Calculated properties

[r2SCAN meta-GGA] W_i in a-SiN:H ([H] = 20 at.%), charge 0, mean over cells' lowest sites (remark: not checked against measurements; the glass is a bond-switching model): dissolution energy relative to bulk W = 2.38 eV, incorporation energy relative to an isolated W atom = -5.55 eV
[HSE06 on r2SCAN geometries] Mo atom dissolved interstitially in amorphous MgAl₂O₄, charge +1, Fermi level at mid-gap, mean over cells' lowest sites (remark: not checked against measurements; a learned potential made the glass): incorporation energy relative to an isolated Mo atom = -1.75 eV
[RPBE on r2SCAN geometries] NbSi₂ (space group P6₂22), point defect Ta(Si), rich limits set by the pure elements or spontaneous vacancies, ignoring other compounds (remark: not checked against measurements): defect formation energy of dissolved Ta, Nb-rich chemical potentials, bulk Ta reference = 1.14 eV, defect formation energy of dissolved Ta, Si-rich chemical potentials, bulk Ta reference = 1.93 eV
[r2SCAN+rVV10 on r2SCAN geometries] Ir atom dissolved interstitially in amorphous TiSi₂O₆, charge +3, Fermi level at mid-gap, mean over cells' lowest sites (remark: not checked against measurements; a learned potential made the glass; the glass settled further in some cells): dissolution energy relative to bulk Ir = 4.65 eV, incorporation energy relative to an isolated Ir atom = -2.92 eV
[HSE06 on r2SCAN geometries] an extra Ni atom in organosilicate glass (SiCOH) with one methyl group to each Si, charge 0, mean over cells' lowest sites (remark: not checked against measurements; the glass is a bond-switching model): incorporation energy relative to an isolated Ni atom = -0.88 eV
[RPBE on r2SCAN geometries] Ta₂N (space group P-31m), point defect In(Ta) (remark: not checked against measurements): heat of solution of indium (references: bulk In and bulk Ta) = 3.28 eV
[r2SCAN meta-GGA] Mo2C (space group Pbcn), S trapped at a vacancy of C, S next to 6 Mo, including the vacancy's formation, S taken from H2S with release of H2, removed C referred to the pure element (remark: not checked against measurements): dissolution energy neglecting zero-point vibrations = 2.15 eV, solution energy E_sol including zero-point energy = 2.09 eV
[PBEsol on r2SCAN geometries] OsAl (space group Pm-3m), Cd on Al's site, rich limits set by the pure elements or spontaneous vacancies, ignoring other compounds (remark: not checked against measurements): defect formation energy of dissolved Cd, Os-rich chemical potentials, bulk Cd reference = 2.52 eV, defect formation energy of dissolved Cd, Al-rich chemical potentials, bulk Cd reference = 3.22 eV